DFT results

LDA predicts that the tetragonal Ti4Fe (100) surface [I4/m] (7.1 Å thin film) has a density of states within about 0.2 eV of the Fermi level of 1.464 states/eV per atom. r2SCAN predicts that rhombohedral ordered In0.5Ga1.5NSb [R3m] has a density of states within about 0.4 eV of the Fermi level of 0.174 states/eV per atom. PBEsol+SOC predicts that tetragonal MgMn5O8 [I-4m2] (remark: not the ground state) has a largest spin moment on one atom of 4.309 μB and a largest orbital moment on one atom, in size of 0.006 μB. r2SCAN+rVV10 predicts that the monoclinic Y2CrMnO6 (010) surface [P2_1/c] (8.5 Å thin film) (remark: not the ground state; doubtful: it includes the strain energy of another functional's geometry) has a surface energy of 1.59 J/m². rev-vdW-DF2 predicts that orthorhombic Cr2AlB2 [Cmmm] has a density of states within about 0.4 eV of the Fermi level of 0.605 states/eV per atom. WC gives a neutral Au vacancy (VAu) (6-fold site) in monoclinic La3Au8In3 [C2/m] (28 atoms per supercell) a density of states within about 0.4 eV of the Fermi level of 0.558 states/eV per atom. N12 predicts that InCo3N [Pm-3m] has a calculated band gap of 0.00 eV. PBEsol predicts that trigonal Cd5ZnS2Se4 [P31m] has a formation energy of -0.60 eV per atom. r2SCAN gives a neutral H interstitial in Ta2W4Mo [R-3m] (28-atom cell) a density of states within about 0.4 eV of the Fermi level of 0.361 states/eV per atom. PET-OMat-S (machine-learned potential) gives the rhombohedral NiGeO3 (11-20) surface [R-3] (4.9 Å thin film) a surface energy of 1.33 J/m². r2SCAN gives a (001) film of MgRuO4 (about 8 Å thick ({101} on the underlying tetragonal axes), with Se for the outermost O) (remark: doubtful) a work function of 5.97 eV. HSE06 predicts that hexagonal Ti4AuC2As [P-6m2] has a density of states within about 0.4 eV of the Fermi level of 0.492 states/eV per atom. AM05 predicts that the neutral O self-interstitial (O(i)) in tetragonal K3NiO2 [P4_2/mnm] (24 atoms per supercell) has a net spin moment of the cell of 6 μB and a largest spin moment on one atom of 1.330 μB. r2SCAN+rVV10 gives As substituting for Se (site 1 of 4) in Sc2GeSe4 [R3m] (1 in 16) a lattice constant a of 3.814 Å, a lattice constant c of 39.74 Å, a mean distance from the doped site to its 3 nearest neighbours of 2.516 Å and a change in volume per atom of -2.164 %. HLE16 gives monoclinic Mg3LuSc2N3O3 [C2/m] a hole mass (harmonic mean over directions) of 0.374 m_e. LDA predicts that a neutral W vacancy (Vac(W)) (site 3 of 3) in trigonal W3VS7Te [P3m1] (36 atoms per supercell) has a density of states within about 0.4 eV of the Fermi level of 0.291 states/eV per atom, a spin polarisation near the Fermi level of -11.23 %, a net spin moment of the cell of 2.32 μB and a largest spin moment on one atom of 0.596 μB. HSE12 predicts that the rhombohedral KCaBr3 (0001) surface [R-3] (14.3 Å thin film) has a calculated band gap of 5.95 eV. r2SCAN predicts that a neutral Pt-on-Co antisite (PtCo) in cubic Co2PtTe4 [Fd-3m] (28 atoms per supercell) has a density of states within about 0.4 eV of the Fermi level of 0.358 states/eV per atom. PET-OMat-S+D3(BJ) (machine-learned potential) gives Ga4AsP2Bi [P-42m] a formation energy of -0.17 eV per atom. PBEsol predicts that Cr2Hf2WC5 [R-3m] has a density of states within about 0.4 eV of the Fermi level of 0.497 states/eV per atom, a spin polarisation near the Fermi level of 32.85 % and a largest spin moment on one atom of 1.595 μB. HSE06 gives a neutral Ag-on-Au antisite (AgAu) (site 7 of 7) in orthorhombic Au13Ag3 [Amm2] (in the gold-rich limit, using a cell of 32 atoms) (remark: doubtful: it includes the strain energy of another functional's geometry) a formation energy of 0.07 eV. r2SCAN+rVV10 gives B incorporated on the C sublattice (BC) in trigonal HfTaCN [P3m1] (1 of 9 replaced) a density of states within about 0.4 eV of the Fermi level of 0.173 states/eV per atom. optB86b-vdW gives the (110) surface of Co2ZnGe [P4/mmm] (6.0 Å film) a work function of 4.91 eV. HSE06 predicts that monoclinic ordered Cd0.8Zn0.2Se0.2Te0.8 [Cm] has a calculated widest gap near the Fermi level of 1.483 eV and a calculated gap between filled and empty levels of 1.483 eV. LDA predicts that the (10-10) surface of Sc4IrCu2Al [R-3m] (5.3 Å film) (remark: doubtful: it includes the strain energy of another functional's geometry) has a surface energy of 1.92 J/m². r2SCAN gives Ti2MnIn [P4/mmm] a lattice constant a of 3.073 Å and a lattice constant c of 6.743 Å. HSE12 gives Nb4Mn4Ni4Al3Ga [P-43m] a density of states within about 0.4 eV of the Fermi level of 0.470 states/eV per atom. OFR2 predicts that P incorporated on the S sublattice (PS) (site 5 of 7) in monoclinic ordered W0.6Mo0.4S1.4Se0.6 [Cm] (1 of 14 replaced) has a calculated widest gap near the Fermi level of 0.755 eV and a calculated gap between filled and empty levels of 0.000 eV. r2SCAN+rVV10 predicts that a neutral Mn vacancy in Mn2SnF6 [P-31m] (27-atom cell) has a net spin moment of the cell of 25 μB and a largest spin moment on one atom of 4.346 μB. HISS predicts that a neutral Au vacancy (next to 1 Ag and 6 Ba) in Ba6PdAu2Ag [R3] (30-atom cell) has a density of states within about 0.4 eV of the Fermi level of 0.602 states/eV per atom. GW (G0W0@HSE06) predicts that monoclinic ordered CuAl0.5Ga0.5Br4 [C2] has a calculated band gap of 4.39 eV. r2SCAN gives monoclinic ordered In0.5Ga0.5P0.75Sb0.25 [Cm] a density of states within about 0.4 eV of the Fermi level of 0.029 states/eV per atom.